DFT results

r²SCAN molecular dynamics predicts that the recoil ejection of S from the surface of one-layer-thick 2D MoS2 (kick 25° from the outward normal at a random open azimuth to the S atom, which has 3 S-Mo bonds to the surface and is outermost, 1.40 nm² cell at 0 K) (remark: not checked against measurements) has a residual outward E_k of escaped S (est., E_recoil = 7.01 eV) of 0.33 eV and a residual outward E_k of escaped S (est., E_recoil = 9.649 eV) of 2.61 eV.